cubic Ge(100) on top of cubic SrTiO3(100) by r²SCAN+rVV10 → work of separation 1.40 J/m², shortest distance across 1.97 Å, interface dipole 3.38 eV
cubic MgO(100)/tetragonal SrTiN2(001) junction by r²SCAN+rVV10 with HSE06 band edges → valence offset (film less substrate) -2.42 eV, conduction offset (film less substrate) 2.36 eV
tetragonal PbF4(001) on top of cubic InP(100) by r²SCAN+rVV10 → shortest distance across 1.72 Å
P-3m1 PdTe2(0001) on Fm-3m GeTe(111) by r²SCAN+rVV10 → shortest distance across 2.93 Å, interface dipole 0.213 eV